r2SCAN on r2SCAN+rVV10 geometries run on low-cristobalite SiO2(101) with surface Si–CH3 species at an areal density of 4.9 nm⁻², N atom (in C4H12N2Sn, which has no bond to the surface; bonded to 2 C and Sn; one of 2 alike) of reacted Sn(NMe2)4 (split into C7H21N3Sn (with CH3 from the slab, with no bond to the surface) and C2H6N (on Si)), at a coverage of 0.61/nm² (remark: other products may be lower) finished: Bader charge of N (ground state) = -1.27 e, Bader charge of N (with the core hole, counting its charge) = -1.19 e, adsorbate's gain of Bader electrons with the core hole (which overstates the charge transfer) = 0.09, range of the initial-state N 1s shifts over the like atoms (highest less lowest) = 0.13 eV
r2SCAN on r2SCAN+rVV10 geometries run on fully oxygen-covered TiN(111), with the O adatoms extending the N sublattice and a third of them carrying H, N atom (in C6H20N3Sn, which has no bond to the surface; bonded to 2 C and Sn) of reacted Sn(NMe2)4 (split into C6H20N3Sn (with H2 from the slab, with no bond to the surface) and C2H7N (with H from the slab, with no bond to the surface)), at a coverage of 1.08/nm² (remark: an idealized termination; other products may be lower) finished: Bader charge of N (ground state) = -1.29 e
r2SCAN on r2SCAN+rVV10 geometries run on β-Si3N4(0001) (6.0 NH2/nm², 6.0 NH/nm²), surface N atom (bonded to H and Si, and to Ru of the adsorbate; accepting an H bond from N; level with the adsorbate-free surface's top heavy atom) beside the adsorbed product of the step N-H* + Ru(EtCp)2 → N-Ru(EtCp)* + EtCpH, at a coverage of 0.67/nm² (remark: the product may have lower forms) finished: Bader charge of N (ground state) = -1.60 e, Bader charge of N (with the core hole, counting its charge) = -1.39 e
r2SCAN on r2SCAN+rVV10 geometries run on clean (0001) surface of ruthenium, N atom (in C6H18N3Sn; bonded to 2 C and Sn) of reacted Sn(NMe2)4 (split into C6H18N3Sn (on Ru) and C2H6N (on Ru)), at a coverage of 0.99/nm² (remark: other products may be lower) finished: Bader charge of N (ground state) = -1.26 e
r2SCAN run on wurtzite AlN (P63mc), vacancy of N next to interstitial H, charge 0 finished: Bader charge of N (one atom 3.2 Å from the defect's centre) = -2.40 e, Bader charge of N (mean over 2 atoms 3.3 Å from the defect's centre) = -2.40 e, Bader charge of N (one atom 3.5 Å from the defect's centre) = -2.39 e, Bader charge of Al (mean over 2 atoms 3.6 Å from the defect's centre) = 2.40 e
r2SCAN on r2SCAN+rVV10 geometries run on clean (110) surface of molybdenum, N atom (in C8H24N4Ta; bonded to 2 C and Ta) of the adsorbed product of the step Ta(NMe2)5 → Ta(NMe2)4* + NMe2*, at a coverage of 0.89/nm² (remark: the product may have lower forms) finished: Bader charge of N (ground state) = -1.26 e